{"compound": "HfZrO4", "space_group": "Pc, #7", "system": "complex of a W dopant on a Hf site and a Mg dopant on a Hf site, alloy with ordered site occupancies, energetically preferred defect structure taken separately for each charge", "method": "HSE", "remark": "not checked against measurements", "relaxation volume in charge state 0 [Å3]": -3.1, "strain derivative of the formation energy in charge state 0 under tensile biaxial strain in the (001) plane [meV/%]": 55, "strain derivative of the defect formation energy under uniaxial tension along [100], charge state 0 [meV/%]": 0}
{"compound": "clean In0.5Ga0.5As(110)", "system": "O atom (bonded to O, and to Ga of the surface) of intact adsorbed O3, at a coverage of 0.69/nm²", "method": "HSE06 ΔSCF on r²SCAN+rVV10 geometries", "remark": "not checked against measurements; the alloy is an ordered stand-in; at best metastable, as a reacted form is lower; less sure, as electrons probably drifted into a level that the hole pulls down", "O 1s core-level shift with respect to O bound to another O in gaseous O3 [eV]": -6.05}
{"compound": "SiH3Cl* → SiH2Cl* + H* on Si-terminated NbSi2(10-12) with 13.7 Si/nm² preadsorbed", "system": "slab area 1.53 × 10⁻¹⁴ cm² per cell", "method": "RPBE//rev-vdW-DF2", "remark": "the layer has a lower arrangement that the search missed; it binds differently on the clean surface", "difference in gas-referenced transition-state energy between the covered and clean surfaces (covered − clean) [eV]": 1.01}
{"compound": "single-layer SnS-type SnSiTe2 with upper Si/Te and lower Sn/Te atoms", "system": "displacement oriented along the diagonal, cell and atoms relaxed", "method": "r²SCAN", "remark": "not checked against measurements; the gap closes away from the polar form, so it's sensitive to the k-mesh", "energy difference ΔE relative to the polar phase [meV per 4-atom cell]": 53.73}
{"compound": "hydrogen-occupied oxygen vacancy (one H) in a-In-Sn-Zn-O, metal atomic ratio In:Sn:Zn = 3:1:2", "method": "r²SCAN", "remark": "a learned potential made the glass; not checked against measurements; only 6 of 12 sites gave a value; in r2SCAN it would probably ionise first at some sites", "site-to-site standard deviation of the lowest H hopping barrier, metal-to-metal hops, q = +1 [eV]": 0.61}
{"compound": "gaseous PtOF", "system": "name: fluorooxoplatinum", "method": "G0W0@ωB97X-D3(BJ)//ωB97X-D3(BJ)", "remark": "not checked against measurements; a ground state's spin is unsure", "binding energy of the occupied level numbered 7 from the HOMO, degenerate sets counted once [eV]": 14.3, "binding energy of the occupied level numbered 8 from the HOMO, degenerate sets counted once [eV]": 14.7, "binding energy of the occupied level numbered 9 from the HOMO, degenerate sets counted once [eV]": 16.3, "binding energy of the occupied level numbered 10 from the HOMO, degenerate sets counted once [eV]": 16.4, "binding energy of the occupied level numbered 11 from the HOMO, degenerate sets counted once [eV]": 17.3, "binding energy of the occupied level numbered 12 from the HOMO, degenerate sets counted once [eV]": 28.8}
{"compound": "NH2/NH-terminated β-Si3N4(10-10) (4.5 NH2/nm², 4.5 NH/nm²)", "system": "etch step (*N)3SiF + HF(g) + H2O(g) → (*N)2SiF2 + *NH + H2O(g) (HF breaking the Si-N back bond, with H2O as the proton's relay), simulation box with 1.32 nm² in-plane area", "method": "HSE06-D3(BJ)//r²SCAN+rVV10", "remark": "not checked against measurements", "relative energy of the separated products (separated reactants = 0) [eV]": -0.27, "ΔE_rxn (separated reactants → separated products, best site found) [eV]": -0.49}
{"compound": "CoSi2", "space_group": "Fm-3m", "system": "randomly placed Sn atoms on Si sites, 2.9 per 100 lattice sites, or 4% of the Si sites", "method": "GGA-PBEsol", "atomic RMSD from ideal lattice sites [angstrom]": 0.06, "max. principal strain vs. ideal crystal of equal volume, any cell, ±2 % points [%]": 0.4}
{"compound": "α-Al2O3", "space_group": "R-3c", "system": "F on O's site next to Zr on Al's site, charge +1, spin 1/2, about C1 symmetry, nucleus: Zr with 5 O at 1.99 to 2.16 Å and 1 F at 2.12 Å, part of the defect and with the most spin", "method": "HSE", "Voronoi atomic spin population ρ [electrons]": 0.678, "s-orbital spin population in the atom's PAW sphere [electrons]": 0.055, "site-projected net spin of p character (PAW sphere) [electrons]": -0.002, "Nd↑ − Nd↓ in the atom's PAW sphere [electrons]": 0.539, "atomic f spin population ρf (PAW sphere) [electrons]": 0.001}
{"compound": "the reaction Al(hfac)I2* → Al(hfac)I* + I* on Al/Cu-terminated η2-CuAl(001) (axes b < c < a)", "system": "hfac: hexafluoroacetylacetonate", "method": "RPBE//rev-vdW-DF2", "remark": "this method puts whole depositions too far uphill", "reaction energy for separately adsorbed reactants and products [eV]": -0.95}
{"compound": "Au atom dissolved interstitially in amorphous Mo2C", "system": "initially placed in the largest voids and relaxed, averaged over sites", "method": "RPBE on r²SCAN geometries", "remark": "not checked against measurements; a learned potential made the glass", "solution energy relative to bulk Au [eV]": 2.32}
{"compound": "single Pt adatom on one-layer MoTe2", "method": "r²SCAN+rVV10", "remark": "this method missed its lab check on metal adatoms", "E_ads (vs. isolated atom, negative = bound) [eV]": -3.614}
{"compound": "clean InN(11-20)", "system": "reaction H2O(g) → OH* + H* (dissociative adsorption; OH goes to the In atom and H to the N atom) at two bonded surface atoms (bare In and bare N), 1.40 nm² cell", "method": "r²SCAN+rVV10", "remark": "this method missed its lab check on barriers; a higher saddle may lie on the way", "activation barrier relative to the adsorbed state [eV]": 0.93, "energy of the transition state above the separated reactants [eV]": -0.51, "reverse barrier [eV]": 1.12}
{"compound": "zircon-type HfSiO4", "system": "complex of a vacant O site and a La dopant on a Hf site, charge 0, spin 1/2, about Cs symmetry, nucleus: O with 1 Si at 1.62 Å and 2 Hf at 2.13 to 2.29 Å, 1.62 Å from the atom with the most spin, mean of 2 alike", "method": "HSE", "remark": "this charge is never the stable one", "site-projected net spin of p character (PAW sphere) [electrons]": 0.046}
{"compound": "zinc-blende ZnS", "space_group": "F-43m", "system": "S on Zn's site, net spin 0 μB at charge 0 and 1 μB at charge -1", "method": "r²SCAN", "remark": "a lower electronic state was found; the carrier changes its orbital on the way; one vibration describes it poorly; such barriers missed their lab check, and real ones can be far lower", "electron capture barrier from Marcus theory (initial charge state 0) [eV]": 0.01}
{"compound": "short-circuited Rh(111)/wurtzite Zn0.67Mg0.33O(0001)/Rh(111) capacitor", "system": "MFM stack with abrupt interfaces, single-domain FE of 8 cation layers, lower-fraction cation in ordered zigzag chains, FCC rhodium strained to the FE lattice", "method": "r²SCAN+rVV10", "remark": "this method missed its lab check; a band edge is near the Fermi level in r2SCAN+rVV10, so carriers may spill into the film; includes any change in the interface's bonding", "change in electron Schottky barrier height on polarization reversal (P away from minus toward the electrode) [eV]": -0.56, "effective screening length of the electrodes [angstrom]": -0.029}